[SevenNet-l3i5 (machine-learned potential)] SnGe5 (space group P3m1, trigonal), at 4.5 GPa: lowest q = 0 optical phonon frequency ν_opt (minus sign if imaginary) = 42.96 cm^-1
[DFT (LDA)] HfAg2 (space group P4/nmm): single-crystal elastic constant C44 = 85.99 GPa, VRH Poisson's ratio = 0.360, aggregate compressional wave velocity VP = 4.045 km s⁻¹, transverse acoustic velocity vT in polycrystalline form = 1.890 km s⁻¹, Debye temperature (elastic) = 243.8 K
[WC] SnCuBa (space group P-6m2, hexagonal), constrained to the BaAuSn lattice (remark: without LO-TO splitting): ω_max(Γ) = 124 cm^-1
[r²SCAN+SOC] Cd4MgSeTe4 (space group Imm2, orthorhombic): heat of formation = -0.71 eV per atom
[DFT-HSE06] HgCu2BrCl2I (space group P1, triclinic), ε_biax = -0.8% in the (001) plane: lowest q = 0 optical phonon frequency ν_opt (minus sign if imaginary) = 31.76 cm^-1
[MACE-MPA-0 (machine-learned potential)] Au2MgGeS4 (space group I-4, tetragonal): heat of formation = -0.38 eV per atom
[WC] SnAuLa (space group P63/mmc, hexagonal): DOS within ~0.2 eV of EF = 0.358 states/eV per atom
[DFT-r2SCAN] AuAg2Y2Sr (space group I4mm, tetragonal): calculated electronic band gap = 0.00 eV
[MEAM (force field)] NiCo3Mn (space group Cm, monoclinic): arithmetic mean of the Voigt and Reuss shear moduli = 73.91 GPa, E_VRH = 196.1 GPa, maximum zone-centre phonon frequency ω_max of the modelled cell = 285.5 cm^-1, energy of mixing ΔE_mix (reference states: MnNi4 and MnCo4, both in space group I4/m) = -6.804 meV/atom, VRH Poisson's ratio = 0.327, aggregate compressional wave velocity VP = 5.773 km s⁻¹
[GW (G₀W₀@r²SCAN)] ordered CdS0.2Se0.8 (space group R3m, rhombohedral): calculated smallest direct gap = 1.449 eV
[AK13] TlHSe (space group Pm, monoclinic): directionally averaged hole effective mass (harmonic mean) = 0.404 m0
[DFT-r2SCAN] AgI (space group Fm-3m): static εr = 17.8 [measured: AgI (sphalerite, F-43m): static permittivity 10]